Computed values

BaZnBi2 in I4/mmm | r²SCAN+rVV10 | shear modulus: 23 GPa | Young's modulus: 59 GPa
Dy₂GeTe in I4₁/amd | GGA-PBE | formation energy: -1.1 eV per atom